Calculated properties

clean Pt(111) vs. amorphous SiO2 with 4.1 OH/nm², initial uptake of HfCl4 after the inhibitor trimethoxy(propyl)silane (100 Pa; a layer with a one-molecule gap in each cell wherever it stays), partial pressure of the precursor: 10 Pa by transition-state theory on optB88-vdW//r2SCAN+rVV10 (no better than guessing on published processes) (remark: r2SCAN+rVV10 missed its lab check on sticking probabilities; first steps on ideal surfaces, not a film's selectivity; one patch of a glass that a learned potential made; the slab has a lower form; this approach missed its lab check on selectivity; uptake on Pt(111) is rough) -> log10(R_Pt(111)/R_SiO2) for uptake at 150 °C 0.0